Computed values

crystal & space group & system & theory & remark & result \\
\hline
short-circuited Rh(111)/Hf$_{0.5}$Zr$_{0.5}$O$_2$(111)/Rh(111) capacitor with the film in the ferroelectric Pca2_1 phase & - & 6 cation planes thick, ordered alloy, fcc Rh strained to fit the film, abrupt single-domain model, polarization counted from cubic fluorite, with 1/2 O removed for each outermost cation at its top interface, polarized toward the top interface, at the interface that the polarization points toward & r2SCAN+rVV10 & not checked against measurements & interlayer spacing between the last cation layer of the film and the first electrode layer 2.39 angstrom; interface-plane rumpling on the electrode side 0.27 angstrom; Bader charge per unit area of the electrode half nearer the interface -4.69 e/nm²; average atoms-in-molecules (AIM) charge q(O) of the film's outermost oxygen -1.28 e; max. height of film O above the film's terminating cation layer 0.38 angstrom \\
clean GaAs (110) facet & - & reaction NH3(g) → NH2* + H* (dissociative adsorption; NH2 goes to the Ga atom and H to the As atom) at two bonded surface atoms (bare Ga and bare As), periodic surface cell, 1.35 nm² & r2SCAN+rVV10 & - & d_N-Ga (new bond, final state) 1.85 angstrom; d_H-As (new bond, final state) 1.51 angstrom \\
a-InGaZnO$_4$ obtained at a quenching rate of 3 K ps⁻¹ & - & Zn atom (with a share of the trapped electrons; neighbours O at 2.00, 2.05 and 2.08 Å; nearest metal Ga at 2.42 Å; 2.46 Å from the defect) at interstitial H (charge -1; as a hydroxyl; nearest metals Zn at 2.5 Å, In at 2.6 Å, In at 2.7 Å, In at 2.7 Å and In at 2.7 Å) & HSE06 ΔSCF on r2SCAN geometries & not checked against measurements; a learned potential made the glass; metals trap two of the electrons, and in HSE06 such forms are almost never as stable as charge +1; includes a lasting rearrangement of the glass; without the cell's charged background, about 0.2 eV higher per unit of positive charge & Zn 2p binding energy relative to the average for zinc in the defect-free film -0.28 eV \\
interstitial O near the a-ZrO$_2$/a-Al$_2$O$_3$ interface & - & d = 4.3 Å into a-ZrO$_2$ (interface 1), coordination 1 O + 2 Zr for charge +2 and 3 Zr for charge -2 & TASK & one site in one model; one charge is only metastable; the glass itself may hold the carrier; its depth differs with its charge; the same calculation in HSE06 missed its lab check & defect level (+1/0) above E$_V$ of a-ZrO$_2$ -0.04 eV \\
monoclinic HfO$_2$ & P2$_1$/c & W$_{Hf}$-V$_{Hf}$ associate, spin magnetic moments of 1 and 0 μB in charge states +1 and 0, respectively, metastable in charge state 0 & HISS & one charge is never the lowest (negative U); such values missed their lab check & classical (Franck-Condon) emission energy for radiative electron capture at charge +1 2.51 eV; vertical excitation energy from the defect level to the CBM, initial charge state 0 5.93 eV \\
adsorbate-free (111) surface of CoSi$_2$ with Si/Co/Si as its top three atomic layers & - & C atom (in a molecule with no bond to the surface; bonded to 3 H and C; one of 3 alike) of intact adsorbed GaEt3, surface concentration Γ = 0.91 nm⁻² & r2SCAN+rVV10 & at best metastable, as a reacted form is lower & smallest bond length d(C–H) 1.09 angstrom; maximum bond distance r$_{max}$(C–H) 1.10 angstrom; bond length d(C-C) 1.52 angstrom; vertical position with respect to the top non-H surface atom prior to adsorption 3.4 angstrom \\
α-cristobalite SiO$_2$(101) slab terminated by 4.9 single Si–OH groups per nm² of surface & - & etch step (*O)SiF(CH3)2 + HF(g) → *OH + SiF2(CH3)2(g) (HF breaking the last Si-O back bond), supercell cross-section 1.63 nm² & rev-vdW-DF2//r2SCAN+rVV10 & r2SCAN+rVV10 missed its lab check on barriers & activation energy from the adsorbed state 1.16 eV; transition-state energy relative to the separated reactants 0.54 eV; reverse activation barrier with respect to the adsorbed final state 1.02 eV \\
Co atom dissolved interstitially in amorphous Al$_3$O$_3$N & - & averaged over the lowest-energy site in each cell & DFT (r2SCAN) & not checked against measurements; a learned potential made the glass & trap level E$_t$ − E$_v$ (+3/+2) 0.40 eV; trap level E$_t$ − E$_v$ (+2/+1) 1.22 eV; trap level E$_t$ − E$_v$ (+1/0) 2.97 eV; acceptor ionization energy (0/−1) 3.55 eV \\
ZnEt2 adsorbed on GaN(0001), with H on three in four of the top Ga atoms & - & molecular adsorption, coverage 0.95 nm⁻² & r2SCAN+rVV10 & not checked against measurements; partly dissociated, with a bond stretched by over 18%; the slab has an unscreened polarization field; at best metastable, as a reacted form is lower in r2SCAN+rVV10; a bond of the surface opens & E$_{ads}$ (negative for stable adsorption) -1.63 eV \\
gaseous Pt(CO)3(SMe2)⁻ & - & doublet, in loosely held pieces, anion of: tricarbonyl(dimethyl sulfide)platinum & ωB97X-D3(BJ) & - & closest Pt-C distance 1.905 angstrom; platinum–sulfur distance 5.025 angstrom \\
the aqueous cleavage of the Si-H bond of SiH(OH)2-H by F⁻ & - & 3 further explicit waters, etchant at 1 mol/L, associative path & r2SCAN-D4/SMD//B3LYP-D4 & this method missed its lab check & ΔG(separated reactants → reactant complex) at 25 °C 6.9 kJ mol⁻¹; activation free energy from the separated reactants to the first transition state (Si–F bond formation) at 25 °C 38.2 kJ mol⁻¹; G(first intermediate, adduct) − G(separated reactants) at 25 °C 27.1 kJ mol⁻¹; Gibbs free energy of TS2 (Si–H bond cleavage) relative to the separated reactants at 25 °C 57.1 kJ mol⁻¹; Gibbs free energy of the second intermediate (bond cleaved, new group on the central atom) relative to the separated reactants at 25 °C 29.9 kJ mol⁻¹; ΔG$_{PC}$ relative to isolated reactants (T = 25 °C) -73.6 kJ mol⁻¹ \\
reaction Mo(CH2CHCH2)Cp(CO)2* → Mo(cyclo[CCHCHCHCH])(CH2CHCH2)(CO)2* + H* on Mo(110) precovered with 9.1 CO per nm² & - & cell cross-section 1.75 nm^2 & harmonic transition-state theory on rev-vdW-DF2 & this method missed its lab check on clean surfaces' barriers; the barrier may be far too high, as the path may not begin at the reactant's lowest pose; any barrier to entering the layer is left out; may be too fast, as any rise to the separated fragments isn't counted & log10(reaction probability per collision from the gas) at 300 °C, site blocking by the layer ignored -0.6 \\